Simulation summary

Compound & Symmetry & Case & Method & Remark & Result \\
\hline
oxidative addition of Si$_2$H$_6$ to Rh(hfac)(CO) in the gas phase, giving Rh(SiH$_3$)$_2$(hfac)(CO) & - & hfac: hexafluoroacetylacetonate & PBE0-D3(BJ)//ωB97X-D3(BJ) & the same calculation in ωB97M-V missed its lab check on transition metals' reaction enthalpies; the bond is only partly broken in the product & ΔH$_r$(T = 298 K) -208.2 kJ mol⁻¹ \\
the reaction CH3CH2OH* → CH3CHOH* + H* on Ru(0001) precovered with 9.8 O per nm² & - & 1.02 nm² cell & harmonic transition-state theory on optB88-vdW//rev-vdW-DF2 & the same calculation in rev-vdW-DF2 missed its lab check on clean surfaces' barriers; the barrier may be too high, as the path starts above the reactants' lowest state; any barrier to entering the layer is left out & log10(reaction probability per collision from the gas) at 300 °C, site blocking by the layer ignored -3.6 \\
gallium zinc oxide (amorphous, 5 Ga per 1 Zn) & - & O atom (of a hydroxyl; neighbours Ga at 1.88 Å (which has 4 O), Ga at 1.91 Å (5 O); H at 0.997 Å; 1.0 Å from the defect) at interstitial H (charge +1; as a hydroxyl; nearest metals Ga at 2.5 Å, Ga at 2.6 Å, Ga at 2.6 Å, Ga at 2.7 Å and Ga at 3.3 Å) & r2SCAN with a full core hole & such values missed their lab check; a learned potential made the glass; includes a lasting rearrangement of the glass & defect-induced shift of the same atom's O K-edge onset 0.83 eV; centre-of-gravity shift of the O K-edge absorption spectrum with respect to the same atom in the defect-free cell 1.13 eV \\
aqueous GeH2-Ge on an edge of a ten-atom cage cut from germanium and capped with H, as on a (100) face & - & dash indicates the target bond, before onset of attack & ωB97M-V/SMD//B3LYP-D4 & - & Ge-Ge Wiberg bond order (bond to the leaving group) 0.98; intrinsic atomic orbital (IAO) charge on the Ge center 0.17 e; partial charge on the leaving germanium from intrinsic atomic orbital analysis 0.04 e; energy of the highest occupied molecular orbital -8.899 eV; orbital energy of the possibly diffuse LUMO 0.932 eV \\
protonolysis reaction AlF$_3$(g) + CH$_3$CH$_2$OH(g) → Al(CH$_3$CH$_2$O)F$_2$(g) + HF(g) & - & - & collision-limit rate theory on PW6B95-D3(BJ)//ωB97X-D3(BJ) & the same calculation in ωB97M-V missed its lab check on rates; no saddle was found, and the real rate may be far lower; the pair may be trapped as a complex & log10 rate constant (upper bound, cm3 molecule-1 s-1, 100 °C, high-P limit) -15.0; log10 rate constant (upper bound, cm3 molecule-1 s-1, 200 °C, high-P limit) -13.9; log10 rate constant (upper bound, cm3 molecule-1 s-1, 300 °C, high-P limit) -13.1; log10 rate constant (upper bound, cm3 molecule-1 s-1, 400 °C, high-P limit) -12.6 \\
LaSi2 & I41/amd & randomly placed La atoms on Si sites, 6.2 per 100 lattice sites, or 9% of the Si sites & GGA-PBEsol & from only two cells; the lattice partly rebuilt itself on relaxing; a cell changed shape, which a film might not allow & atomic RMSD from ideal lattice sites 0.43 Å; largest principal lattice strain in any cell vs. the perfect crystal at the same volume (±2 points) 5.2 % \\
Q³ α-cristobalite SiO$_2$(101) surface (4.9 SiOH nm⁻²) & - & band of the bend of OH bonded to Si (mixed with the Si-O stretch of OH bonded to Si; motion of the slab's own bonds; the lower in wavenumber of 2 such; one mode per cell) at the reacting site before the step O-MoCl4* + BEt3 → O-MoEtCl3* + BEt2Cl (earlier: MoCl5 binds at O-H and loses Cl as HCl), A$_{cell}$ = 1.6 nm² & r2SCAN+rVV10 & such values missed their lab check in r2SCAN+rVV10 & harmonic vibrational frequency 896 cm^-1 \\
freestanding (001)-oriented Hf$_{0.5}$Zr$_{0.5}$O$_2$ thin film 8 cation layers thick, cut from the ferroelectric orthorhombic Pca2_1 phase & - & alternating hafnium and zirconium planes, polar c axis, lattice relaxed in the film plane, areas taken as cut, both faces bare and named by the polarization as cut & r2SCAN+rVV10 & not checked against measurements; the film left that phase as it relaxed, and what it became depends on the search; the k-mesh can miss a band edge & theoretical energy band gap (counting any surface states) 4.28 eV \\
layered hexagonal AlN co-doped with 16.7 cat% Ca and 16.7 cat% Hf, held flat & - & epitaxial constraint: wurtzite-phase (0001), biaxial strain +2%, single quasirandom configuration, Al$_{32}$Ca$_8$Hf$_8$N$_{48}$ & r2SCAN+rVV10 & not checked against measurements & lattice constant a 3.364 Å; lattice constant c 4.539 Å \\
In$_2$O$_3$ in the amorphous phase & - & In atom (bonded to 6 O; 3.37 Å from the defect) at interstitial H (charge +1; as a hydroxyl; nearest metals In at 2.5 Å, In at 2.6 Å, In at 2.6 Å, In at 3.0 Å and In at 3.4 Å) & HSE06 on r2SCAN geometries & such values missed their lab check, which had only other elements; a learned potential made the glass; the sign means little, as η is near 1 & nuclear quadrupole interaction constant C_Q(¹¹⁵In) 132 MHz \\
baddeleyite-type hafnium oxide & - & Rh dopant on a Hf site, charge +2, spin 3/2, about C1 symmetry, nucleus: O with 3 Hf at 2.05 to 2.12 Å, 5.18 Å from the atom with the most spin & HSE & a lower, rearranged state exists; the sign means little, as η is near 1 & e²qQ/h for ¹⁷O -0.66 MHz; asymmetry of the EFG tensor 0.98 \\
tungsten & Im$\bar{3}$m, cubic & ordered alloy with Te substituting for 1 of 16 W atoms, uncharged W$_{15}$Te ordered cell, symmetry Pm-3m, pulled along [100] under uniaxial stress & r²SCAN & - & stored elastic energy at 15% elongation 233.6 meV atom⁻¹; stored elastic energy at 16.2% elongation 261.5 meV atom⁻¹; stored elastic energy at 17.5% elongation 288.4 meV atom⁻¹ \\
β-Si$_3$N$_4$ (10$\bar{1}$0) facet functionalized with NH$_2$ at 4.5/nm² and NH at 4.5/nm² & - & surface N atom (bonded to 2 H and Si, and to Zr of the adsorbate; donating an H bond to N; level with the adsorbate-free surface's top heavy atom; one of 2 alike) beside intact adsorbed ZrCl4, at a coverage of 0.76/nm² & PBEsol ΔSCF on r2SCAN+rVV10 geometries & its lab check passed, but had no case like this & N 1s core ionization energy (relative to the vacuum level of the surface with no adsorbate, calibrated using one experimental peak) 402.70 eV; N 1s binding energy shift relative to the substrate peak 1.22 eV \\
Al2Ti & Cmmm & interstitial O next to a vacancy of Al, vacancy on the 2d Al site, with the a axis shorter than b & r²SCAN & - & ΔV$_{rel}$, 216-site supercell -0.7 Å^3; minimum interatomic distance between the defect atom and Al 1.97 Å; O–vacancy-centre distance 1.57 Å; Bader charge of the O defect atom -1.65 e \\
hydroxylated α-Al$_2$O$_3$(0001) with a bridging OH density of 15.3 nm⁻² & - & band of the O-H stretch of weakly hydrogen-bonded OH bonded to two Al (one mode per cell) at the reacting site after the step O-H* + SiPh(OMe)3 → O-SiPh(OMe)2* + MeOH, A$_{cell}$ = 1.4 nm² & GGA-PBEsol & the product may have lower forms & ⟨d⟩ of the stretching bonds 0.973 Å \\
lone bismuth adatom on suspended monolayer 1H-WS$_2$ with one oxygen dopant replacing an S atom of the upper face & - & - & rev-vdW-DF2 on r2SCAN+rVV10 geometries & not checked against measurements; assumes that the spin changes freely & through-sheet diffusion barrier from above, starting at the landing site 8.48 eV; permeation barrier through the sheet from the lower side, relative to the adsorption site where the atom lands 8.36 eV \\
SiHCl$_3$ adsorbate on the silicon-terminated (10$\bar{1}$2) face of TaSi$_2$ already covered by 7.9 additional silicon atoms per square nanometer & - & lateral cell area: 1.53 nm² & optB88-vdW//rev-vdW-DF2 & the same calculation in rev-vdW-DF2 missed its lab check on clean surfaces & chemisorption or physisorption energy (negative if bound) -0.60 eV \\
(111) face of silicon in which each topmost atom carries one CH$_3$ & - & C atom (in C2H4; bonded to 2 H and C, and to Si of the surface) of reacted C2H4 (turned into C3H7 (with CH3 from the slab, on Si)), at a coverage of 0.87/nm² & HSE06 ΔSCF on r2SCAN+rVV10 geometries & other products may be lower & C 1s core ionization energy (relative to the vacuum level of the surface with no adsorbate, calibrated using one experimental peak) 288.04 eV \\
baddeleyite (zirconia) & - & C dopant on an O site complexed with a Sr dopant on a Zr site, charge +1, spin 1/2, on the O site with 3 Zr at a mean 2.09 Å, about C1 symmetry, nucleus: Zr with 6 O at 2.00 to 2.30 Å and 1 C at 2.43 Å, 2.43 Å from the atom with the most spin & DD-PBE0 on HSE06 geometries & this charge is never the stable one; the isotropic part lacks core polarization & b(⁹¹Zr) (axial hf coupling, A∥ = a + 2b) -5.67 MHz \\
glassy AlF$_3$ & - & reaction Al(py)* + pyridine(g) → Al(py)2* (py = pyridine) at a top Al atom (originally bonded to 5 F), A = 1.39 nm² per surface cell & ωB97M-V//r2SCAN+rVV10 & not checked against measurements; a state may be metastable; one site of one small amorphous model & reaction energy of the ligand's uptake -1.66 eV \\
N-for-O substitution in amorphous Ga-Zn oxide with 2 Ga to every 1 Zn & - & - & r²SCAN & a learned potential made the glass; not checked against measurements, and a related check on crystals missed; a single hole may be bound too weakly & SD of the (+1/0) CTL over sites 0.29 eV; SD of the (0/-1) CTL over sites 0.35 eV; SD over sites of the (+1/0) CTL above the VBM 0.30 eV; SD over sites of the (0/-1) CTL above the VBM 0.45 eV \\
the aqueous cleavage of the Si-Si bond of Si(SiH3)(OH)2-SiH3 (a cluster model of silicon) by HF2⁻ & - & 2 further explicit waters, etchant at 1 mol/L, associative path & PBE0-D3(BJ)/SMD//B3LYP-D4 & this method missed its lab check; in ωB97M-V/SMD it lies below a neighboring minimum, so is no barrier from that side & Gibbs energy ΔG of transition state 3 (involving 3 hydrogen transfers) at 25 °C referenced to the reactants at infinite separation 30.9 kJ mol⁻¹ \\
the gas-phase ligand exchange SiHCl(CH3)2 + AlH3 → SiH2ClCH3 + AlH2(CH3) & - & - & transition-state theory with Eckart tunneling on CCSD(T)//ωB97X-D3(BJ) & not checked against measurements & log10 of the high-pressure-limit rate constant (cm³ molecule⁻¹ s⁻¹) at 100 °C -26.5; log10 of the high-pressure-limit rate constant (cm³ molecule⁻¹ s⁻¹) at 200 °C -23.9; log10 of the high-pressure-limit rate constant (cm³ molecule⁻¹ s⁻¹) at 300 °C -22.2; log10 of the high-pressure-limit rate constant (cm³ molecule⁻¹ s⁻¹) at 400 °C -20.9 \\
the reaction Si3H8* → SiH3SiH2* + SiH3* on Si-terminated C54-TiSi2(111) precovered with 3.9 (Cp) per nm² & - & 1.82 nm² cell & RPBE//rev-vdW-DF2 & the layer has a lower arrangement that the search missed; the saddle has no imaginary mode on a rigid slab; the layer rearranges into a higher form than its reference, and a lower one may exist; DFT didn't follow the whole path & transition-state energy referenced to the vapour-phase reactant 3.89 eV \\